{"compound": "cubic GdH2", "space_group": "Fm-3m", "method": "r²SCAN", "net magnetic moment μ [Bohr magnetons per atom]": 0.00}
{"compound": "rhombohedral SrPdGaAl", "space_group": "R3m", "method": "r²SCAN", "net magnetic moment μ [Bohr magnetons per atom]": 0.17}
{"compound": "orthorhombic Fe7Al3H2", "space_group": "Cmmm", "method": "r²SCAN", "net magnetic moment μ [Bohr magnetons per atom]": 1.42}
{"compound": "MnAg2Au", "space_group": "I4/mmm", "method": "r²SCAN", "net magnetic moment μ [Bohr magnetons per atom]": 0.00}